Crystal & Symmetry & System & Theory & E$_f$ [eV] \\
\hline
monoclinic tantalum niobium vanadium carbide Ta$_3$Nb$_2$VC$_6$ & C2/m & neutral missing Nb atom, 36-atom cell, from the pure elements & PET-MAD-S 1.6 (machine-learned potential) & 4.1 \\
Bi5SbSe3Te6 & - & neutral Se-on-Te antisite (site 4 of 6) in a sheet, 30-atom cell, from the pure elements & DFT (r2SCAN) & -0.2 \\